First-principles data

With PBEsol+SOC, we obtain for titanium substituting for lead (Ti_Pb) in rock-salt lead selenide (space group Fm-3m) (substituted fraction x = 1/16) (remark: doubtful: the moment doesn't fit the electron count, so bands are partly filled on this k-mesh) a total magnetization of the cell of 0.923 μB, a max. atomic spin moment m_s of 0.926 μB and a highest atom-resolved orbital moment m_L in absolute value of 0.046 μB.

With PBEsol, we obtain for chromium substituting for antimony (Cr_Sb) in SnSb2Te4 (space group R-3m) (substituted fraction x = 1/8) (remark: doubtful: it includes the strain energy of another functional's geometry) a ΔE_sub of 0.3 eV.

Calculations on the (100) surface of ScTiTaO6 (space group P42nm) (9.4 Å film) with r2SCAN yield an electron affinity χ of 4.8 eV.

With WC, we obtain for ScSbTe3 (space group Pnma) a calculated VBM–CBM gap of 0.7 eV.

With LDA, we obtain for a (0001) slab of magnesium zirconate (space group R-3) (film thickness 9.4 Å) an electron affinity χ of 1.5 eV.

With PBEsol, we obtain for La2TiZnBiAsO2 (space group I2_12_12_1) a formation energy from the elements of -1.8 eV atom⁻¹.

Calculations on mercury substituting for gallium (Hg_Ga) in Mg5GaSn (space group P4/mmm) (substituted fraction x = 1/8) with LDA (remark: doubtful: it includes the strain energy of another functional's geometry) yield a ΔE_sub of -0.6 eV.

With vdW-DF-cx, we obtain for a neutral chlorine vacancy (V_Cl) in LiAgCl2 (space group I-42d) (supercell size: 32 atoms, reference: pure elements) (remark: doubtful: it includes the strain energy of another functional's geometry) a ΔE_f of 3.5 eV.

Calculations on Cs2SrPb2Se4 (space group C2/m) with HSE03 yield a m_e* of 0.38 m_0.

Calculations on a (010) slab of Sc2PtSn (space group P2_1/m) (film thickness 4.4 Å) with r2SCAN+SOC (remark: doubtful: it includes the strain energy of another functional's geometry) yield a surface energy γ of 1.3 J/m².

With r2SCAN, we obtain for a neutral scandium vacancy (V_Sc) in Mg2ScSbO6 (space group R3) (40-site supercell) an average nearest-neighbor outward relaxation at the defect site of 0.139 angstrom and a maximum atomic displacement in the host lattice of 0.336 angstrom.

With PET-OMat-S (machine-learned potential), we obtain for LaPd4AlIn (space group I-4m2) a transverse elastic wave velocity in the polycrystal of 1.851 km s⁻¹ and a Θ_D (elastic) of 234.1 K.